Simulation summary

According to r2SCAN + one-dimensional multiphonon theory with HSE06 coupling, the phosphorus-hydrogen pair (P_N–H_i) in GaN (net magnetization 1 μB (q = 0), 0 μB (q = -1), metastable geometry for q = -1) (remark: one charge is never the lowest (negative U); other routes probably dominate; depends on where the coupling is taken; such values missed their lab check badly, and real capture can be far faster) has a hole capture cross section by direct multiphonon emission at 300 K for the defect in charge state -1 of 1.8e-17 cm².
At the r2SCAN+rVV10 level, the band of the rock of CH3 bonded to Al and Ru (the lower in wavenumber of 2 such; one mode per cell) at the reacting site after the step AlMe3 → AlMe2* + Me* on bare Ru(0001) (1.0 nm² cell) (remark: not checked against measurements; the product may have lower forms) shows an infrared intensity I_⊥ (per cell, field perpendicular to the surface plane) of 3.4 km/mol.
According to binary-encounter-Bethe (BEB) theory on G0W0 levels//ωB97X-D3(BJ), gaseous B(NMe2) (name: (dimethylamido)boron) (remark: not checked against measurements) has a Maxwellian EII rate coefficient at kT_e = 2 eV of 4.1e-16 m³/s, a Maxwellian EII rate coefficient at kT_e = 3 eV of 2.7e-15 m³/s, a Maxwellian EII rate coefficient at kT_e = 5 eV of 1.5e-14 m³/s and a Maxwellian EII rate coefficient at kT_e = 10 eV of 7.3e-14 m³/s.
At the RPBE level, Al at the coincidence interface of Ir(111) with Ti(0001) (one solute atom per 1.02 nm², matched at 16:13 surface cells, rotated by 13.9°, Ti strained by 2.7% and 2.7%) (remark: the same calculation in r2SCAN missed its lab check; an idealized interface, with no sites tried inside the Ti; the interface's composition is only metastable; a lower structure may exist; the conductor would break within itself first) shows a change in Griffith work of interfacial separation per solute atom (Rice-Wang, negative if embrittling), solute on the iridium fracture surface of -0.39 eV.
At the r2SCAN+rVV10 level, the reaction HBr(g) → Br(surface) + 1/2 H2(g) on initially bare Ag(111), after adsorbing 10.4 Br per nm² (0.86 nm² cell) (remark: this method missed its lab check; a rebuilt layer, which a real surface needn't reach) shows a ΔE_r averaged over coverage from 0 to this value of -0.91 eV.
At the rev-vdW-DF2 level, Hf_Al in NiAl(100) (Al termination, depth 5.7 Å) shows a height h of Hf above the top atoms of the bare surface of -5.67 Å, an off-site displacement of Hf of 0.06 Å, a shortest Hf–Ni distance of 2.56 Å, a shortest Hf–Al distance of 2.92 Å, a partial charge on Hf from Bader analysis of 1.31 e and a maximum host-atom displacement of 0.13 Å.
At the r2SCAN + a Boltzmann size-effect model level, CaNiIn4 (Cmcm) ((100) top surface, current along [001], single crystal with fully diffuse surfaces) (remark: not checked against measurements; its bulk resistivity comes from a calculation that missed its lab check) shows a thin-film resistivity at 295 K and 5 nm thickness of 35.6 μΩ-cm, a thin-film resistivity at 295 K and 10 nm thickness of 25.9 μΩ-cm and a thin-film resistivity at 295 K and 20 nm thickness of 20.5 μΩ-cm.
According to r2SCAN+rVV10, a single Fe adatom on β-Si3N4(10-10) with 4.5 NH2 and 4.5 NH per nm² (before reaction with the surface) (remark: this method missed its lab check; may include a change of the surface itself; rests on an intact structure that is metastable against reacting with the surface) has an atomic binding energy to the surface, referenced to the atom in vacuum (positive if bound) of 1.27 eV.
At the DD-r2SCAN level, Sc on Hf's site next to a vacancy of O in monoclinic HfO2 (P21/c) (on the O site with 3 Hf neighbours at a mean 2.08 Å, net spin 1 μB at charge +2 and 0 μB at charge +1) (remark: from an extrapolated curve; such values missed their lab check) shows a reorganization energy in charge state +2, from the optimized geometry of charge state +1 of 1.19 eV and a Huang–Rhys factor on the q = +2 potential energy surface, starting from the q = +1 structure of 35.
According to RPBE on r2SCAN geometries, one impact of a neutral 50 eV Ar atom on low-quartz SiO2(0001) with 9.7 geminal silanols per square nanometre, in which 9.7 OH per square nanometre have been exchanged for F (impinging normally, impact parameters 1.19 Å (F, 1.3 Å above the top) and 1.39 Å (Si, at the top), slab 0 K) (remark: not checked against measurements; one trajectory, not a mean) has a permanent energy change of the relaxed substrate and any sputtered or scattered species at rest, referenced to the unbombarded substrate and free projectile of 3.75 eV.
At the LAK on r2SCAN geometries level, a Zn atom (bonded to 4 O; 2.09 Å from the defect) at an O vacancy (charge +2; the missing O was bonded to 4 Zn; nearest metals Zn at 2.0 Å, Zn at 2.1 Å, Zn at 2.1 Å, Zn at 2.3 Å and Ga at 3.3 Å) in amorphous 5:1:6 indium-gallium-zinc oxide (remark: such values missed their lab check; a learned potential made the glass) shows an electric quadrupole interaction constant C_Q(⁶⁷Zn) of 28.1 MHz.
At the hybrid DFT (HSE06) level, Tc on Mg's site in MgO (Fm-3m) (charge +3, spin 1, about D4h symmetry, nucleus: Mg with 6 O at 2.03 to 2.18 Å, 3.06 Å from the atom with the most spin, mean of 8 alike) shows a ²⁵Mg NQCC of -2.85 MHz, a η_Q of 0.55, a Voronoi spin population of the atom of 0.003 electrons and a net s-electron spin within the atom's projector augmented-wave sphere of 0.001 electrons.
According to PBEsol on HSE06 geometries, the yttrium-vacancy pair (Y_Zr–V_O) in monoclinic ZrO2 (charge 0, spin 1/2, on the O site with 3 Zr at a mean 2.09 Å, about C1 symmetry, nucleus: Zr with 7 O at 2.06 to 2.27 Å, 3.4 Å from the atom with the most spin) (remark: hardly checked against measurements for such a metal; much of the isotropic part may be the PAW potential's error; the isotropic part is numerically unsure by about 3 MHz; the orbital term is left out, and may be large; the isotropic part lacks core polarization) has an a_iso(⁹¹Zr) of -8.73 MHz.
According to rev-vdW-DF2, the transition state for S diffusion into Nb(110) (1.6 S/nm², most stable subsurface site at depth ≤ 2.15 Å ↔ most stable site at depth 2.15–4.3 Å) has a vibrational wavenumber of S in the frozen host (lower of two modes normal to the path) of 370 cm⁻¹ and a larger of the two sulfur normal-mode frequencies transverse to the reaction path with the host immobilized of 507 cm⁻¹.
According to LAK on r2SCAN geometries, an O atom (bonded to 2 In and 1 Ga; 2.68 Å from the defect) at interstitial H (charge -1; as a hydroxyl; nearest metals Zn at 2.6 Å, In at 2.6 Å, Ga at 2.6 Å, Zn at 2.6 Å and Ga at 2.7 Å) in amorphous In-Ga-Zn oxide (In:Ga:Zn = 5:1:3) (remark: such values missed their lab check; a learned potential made the glass; it may ionize in a larger cell; metals trap two of the electrons, and in HSE06 such forms are almost never as stable as charge +1; includes a lasting rearrangement of the glass; the sign means little, as η is near 1) has a ¹⁷O QCC (C_Q) of 4.80 MHz.
At the hybrid DFT (HSE06) level, a substitutional barium impurity at the lithium site (Ba_Li) in ferroelectric LiNbO3 (R3c) (remark: a further charge may be stable; this method missed its lab check) shows a maximum stable charge state of 1 e and a lowest stable defect charge state of 0.00 e.